Calculated properties

When the aqueous 1:1 reaction between [Si(C3H2O4)(OH)4]²⁻ and neutral C3H4O4 yielding [Si(C3H2O4)2(OH)2]²⁻ with loss of 2 H2O (ligand, in any protonation state: malonate) is calculated with ωB97M-V/SMD//B3LYP-D4 with 12 explicit outer waters plus a DLPNO-CCSD(T) correction found without them (remark: not checked against measurements, and ωB97M-V/SMD's mean absolute error on binding constants is 2.5 log units; a species often fell apart among outer waters), the logarithm of the equilibrium constant (log_10 K) at 25 °C is 7.2.
When the aqueous equilibrium [TiO(OH)4]²⁻ + C2H6O2 ⇌ [TiO(C2H4O2)(OH)2]²⁻ + 2 H2O (ligand, in any protonation state: ethylene glycol) is calculated with DLPNO-CCSD(T)/CBS//B3LYP-D4 plus ωB97M-V/SMD solvation with no outer waters (remark: not checked against measurements, and ωB97M-V/SMD's mean absolute error on binding constants is 9.3 log units), the logarithm of the equilibrium constant (log_10 K) at 25 °C is 3.0.